Compound	Symmetry	Case	Functional	Remark	Result
diamond-cubic Ge	Fd-3m	Ga on Ge's site next to a vacancy of Ge, at the measured lattice, charge 0, spin 1/2, about Cs symmetry, nucleus: Ge with 4 Ge at 2.45 to 2.47 Å, 4.15 Å from the atom with the most spin	r²SCAN on HSE06 geometries	sensitive to the k-mesh	atomic spin population (Voronoi partitioning) 0.034 electrons
amorphous phase of In-Ga-Zn-O with 2:1:3 cation stoichiometry	-	O atom (bonded to 1 In and 2 Zn; 3.71 Å from the defect) at interstitial H (charge -1; as a hydroxyl; nearest metals Zn at 2.4 Å, Ga at 2.4 Å, Zn at 2.4 Å, Zn at 2.7 Å and Ga at 3.1 Å)	r²SCAN	such values missed their lab check; a learned potential made the glass; it may ionize in a larger cell; metals trap two of the electrons, and in HSE06 such forms are almost never as stable as charge +1	C_Q (e²qQ/h) of ¹⁷O 5.26 MHz; quadrupolar asymmetry parameter ηQ 0.58
aqueous cleavage of the Ge-H bond of Ge(GeH3)3-H (a cluster model of germanium) by HF with H3O⁺	-	3 further explicit waters, etchant at 1 mol/L, its parts already together, direct path with no adduct	B3LYP-D4/C-PCM	this method missed its lab check; ωB97M-V's barriers for Ge and SiGe are far above those from measured etch rates	Gibbs free energy increase at 25 °C between the two points that define the ωB97M-V barrier 128.0 kJ mol⁻¹
interfacial diffusion of Zr at the Mo(110)/TiN(111) coincidence interface with Ti-terminated TiN	-	matched at 14:13 surface cells, rotated by 0.8°, TiN strained by 0.2% and -2.7%	RPBE	the same calculation in r2SCAN missed its lab check; an idealized interface	total activation energy for diffusion along [-111] 3.88 eV; total activation energy for diffusion along [1-12] 3.88 eV; activation energy in the easiest direction minus the bulk value -0.02 eV; ΔQ + E_seg for the direction of lowest activation energy, with ΔQ = Qgb − Q_bulk 0.11 eV
TiN(111) terminated by a full NH layer at the next N lattice sites	-	reaction N-H* + SiH(NMe2)3 → N-SiH(NMe2)2* + HNMe2 (first ligand exchange), 0.93 nm² cell	RPBE//r²SCAN+rVV10	not checked against measurements	adsorption energy before reaction (negative if bound) 0.40 eV; energy of the separated products relative to the separated reactants 0.61 eV; product-complex energy relative to the separated reactants (products adsorbed, not yet desorbed) 0.88 eV; desorption energy of the gas-phase product -0.27 eV
monoclinic hafnium oxide	-	vacant O site neighboring a Ti-on-Hf substitution, on the O site with 3 Hf neighbours at a mean 2.08 Å, net spin 1 μB at charge +1 and 2 μB at charge 0	DD-r²SCAN	the host also self-traps holes; such values missed their lab check	full width at half maximum of the emission band at 0 K for hole capture at charge 0 0.51 eV
gaseous GaMe2(NMe2)	-	name: (dimethylamido)dimethylgallium	binary-encounter-Bethe (BEB) theory on Hartree-Fock orbitals with an ωB97M-V threshold	this method missed its lab check	σ_max (total electron-impact ionization) 16.9 Å²
F-43m ZnTe host with bromine incorporated at 1.56% of the tellurium lattice positions (2.8×10²⁰ cm⁻³)	-	periodic array of neutral dopants, at the undoped r2SCAN+rVV10 lattice, no spin-orbit coupling	LAK on r²SCAN geometries	not checked against measurements	theoretical band gap Eg of the undoped host 2.135 eV
GeSe2 in non-crystalline form	-	one He atom	rev-vdW-DF2 on r²SCAN+rVV10 geometries	not checked against measurements; a learned potential made the glass	median permeation activation energy EP (5 cells, maximum along the most favorable pathway through the glass, measured from the free gas) 0.31 eV; diffusion energy barrier ΔE_diff (top of the easiest pathway through the glass, with the lowest-energy site as zero), median value for 5 cells 0.36 eV
the gas-phase dissociative electron attachment e⁻ + SiMe2(OtBu) → SiMe2⁻ + OtBu	-	-	CCSD(T)//ωB97X-D3(BJ)	not checked against measurements	thermochemical reaction threshold ΔE(0 K) 3.40 eV
Ga-Zn-O in the amorphous phase (Ga:Zn at. ratio 2:1)	-	Zn atom (bonded to 4 O; to 5 O without the defect; 2.37 Å from the defect) at an O vacancy holding one H (charge +1; as H on metal; the missing O was bonded to 2 Ga and 1 Zn; nearest metals Ga at 1.6 Å, Zn at 2.4 Å, Ga at 2.4 Å, Ga at 3.1 Å and Ga at 3.1 Å)	r²SCAN	such values missed their lab check; a learned potential made the glass	C_Q (e²qQ/h) of ⁶⁷Zn 19.4 MHz; quadrupolar asymmetry parameter ηQ 0.59
fluorinated (111) facet of bixbyite Y2O3 carrying 3.1 F per square nanometre	-	reaction Y* + F* + Ga(NMe2)3(g) → Y(NMe2)* + GaF(NMe2)2(g) at a top Y atom (originally bonded to 3 O and 3 F), 1.94 nm² cell	rev-vdW-DF2//r²SCAN+rVV10	not checked against measurements	reaction energy of the ligand uptake step 1.32 eV
MoC (molybdenum monocarbide)	P-6m2, No. 187	cleavage fracture on (0001) planes, WC-type structure	r²SCAN	this method missed its lab check; leaves out plastic flow and lattice trapping	K_Ic (Griffith) 2.26 MPa m^0.5
inward diffusion of N at the stepped Mo(321) surface	-	the most weakly bound atom of an adsorbed layer of 5.4 N atoms/nm² (3 per cell), with the others left on the surface, from its most stable site on the surface to that up to 2.15 Å deep	r²SCAN+rVV10 + harmonic transition-state theory on rescaled rev-vdW-DF2 geometries and vibrations	not checked against measurements; a whole plane shifted sideways, so it may depend on the slab's size; the highest saddle may be that of a move along the surface; the saddle leads to a state with another adatom moved	common logarithm of the first-order rate constant (s⁻¹) at 200 °C -7.7; common logarithm of the first-order rate constant (s⁻¹) at 300 °C -4.1; common logarithm of the first-order rate constant (s⁻¹) at 400 °C -1.5
one B atom on isolated single-layer h-BN with a tetravacancy (N + 3 nearest neighbours) whose 6 rim atoms are O-substituted	-	where it lands	RPBE-D3(0) on r²SCAN+rVV10 geometries	bonds of the sheet break open	total magnetic moment 1 μB
AlOs	Pm-3m, No. 221	Y-on-Os substitution	r²SCAN	-	net Bader charge of yttrium 1.35 e; Y site moment, m(Y) 0 μB; trace of the relaxation volume tensor 13.4 Å3; shortest yttrium-aluminum distance 2.80 Å; shortest yttrium-osmium distance 2.96 Å
reaction NiCp(NO)(g) + 2 Al(CH3)3(g) + H2(g) → NiAl(s) + AlCp(g) + CO(g) + 1/2 N2(g) + 5 CH4(g)	-	-	r²SCAN+rVV10//rev-vdW-DF2	this method missed its lab check, putting depositions too far uphill	electronic contribution to the reaction energy -4.28 eV; reaction Gibbs energy at 200 °C with all gaseous species at partial pressures of 1 bar -5.86 eV; reaction Gibbs energy at 300 °C with all gaseous species at partial pressures of 1 bar -6.20 eV; reaction Gibbs energy at 400 °C with all gaseous species at partial pressures of 1 bar -6.53 eV
solid In2(C8H15N2)2(Me)4 (C8H15N2 has SMILES CC(C)(C)N=C1CCC[N-]1)	-	molecular crystal, space group P21/c, 4 formula units per primitive cell, hypothetical packing copied from the Al analogue	rev-vdW-DF2	the real compound may be bridged, and far less volatile	ρ 1.578 g/cm³; lattice parameter along the unique axis 18.308 Å
substitutional In on the Ti site in amorphous Ti38B25N37	-	mean over sites	RPBE on r²SCAN geometries	not checked against measurements; a learned potential made the glass; other atoms move most in some hops; some hops end in hardly any well; only 2 sites gave a value; sites were chosen for an easy hop of the host's atom	vacancy-mediated migration barrier into an adjacent Ti vacancy 0.97 eV
wurtzite AlN	P63mc	Mo on Al's site, charge +2, spin 1/2, about Cs symmetry, nucleus: N with 1 Mo at 1.88 Å and 3 Al at 1.95 to 2.01 Å, 1.88 Å from the atom with the most spin	DD-PBE0 on HSE06 geometries	-	isotropic ¹⁴N hfcc -2.53 MHz; axial part b of the ¹⁴N hyperfine interaction (A∥ = a_iso + 2b) 1.70 MHz; e²Qq/h (¹⁴N) 0.52 MHz; atomic spin population (Voronoi partitioning) 0.017 electrons
Ni3Si (trinickel silicide)	Pm-3m, No. 221	interstitial Cr atom	RPBE on r²SCAN geometries	not checked against measurements; it pushes an atom of Ni off its site	solution energy of Cr relative to bulk Cr 3.78 eV
zircon-type hafnium silicate	-	Cu-on-Hf substitution, net spin 4 μB at charge +1 and 3 μB at charge 0	HSE06 + one-dimensional multiphonon theory	the same atoms are lower as another defect; the spin is unsure; the carrier changes its orbital on the way; a real capture probably passes through an excited state; from an extrapolated curve; such values missed their lab check badly, and real capture can be far faster	hole capture cross section by direct multiphonon emission at 300 K for the defect in charge state 0 4.3e-16 cm²; hole capture cross section by direct multiphonon emission at 150 K for the defect in charge state 0 1.6e-16 cm²; hole capture cross section by direct multiphonon emission at 450 K for the defect in charge state 0 7.1e-16 cm²; hole capture coefficient Cp at 300 K by direct multiphonon capture, initial charge state 0 2.6e-09 cm³/s; Ea of the hole-capture cross-section σp(T) around 300 K (initial charge state q = 0) 0.04 eV
amorphous phase of In-Ga-Zn-O with 1:2:1 cation stoichiometry	-	In atom (bonded to 5 O; 3.64 Å from the defect) at an O vacancy holding two H (charge +2; as one H on metal and a hydroxyl; the missing O was bonded to 2 Ga and 1 Zn; nearest metals Ga at 1.6 Å, Zn at 2.7 Å, Ga at 2.8 Å, Ga at 2.8 Å and Ga at 3.1 Å)	HSE06 on r²SCAN geometries	such values missed their lab check, which had only other elements; a learned potential made the glass	¹¹⁵In quadrupole coupling C_Q (eQV_zz/h) 144 MHz
gaseous Zr(vinyl)(NMe2)3	-	name: tris(dimethylamido)(vinyl)zirconium	PBE0-D3(BJ)//ωB97X-D3(BJ)	not checked against measurements; the ion is at best metastable	EA_adiab -0.01 eV; VDE (anion) 0.48 eV